Simulation summary

Formula  System  Method  Total magnetic moment difference (cell with one vacancy minus perfect cell) [μ_B]
zinc-blende CdS  neutral S vacancy (VS)  r2SCAN+rVV10  0.00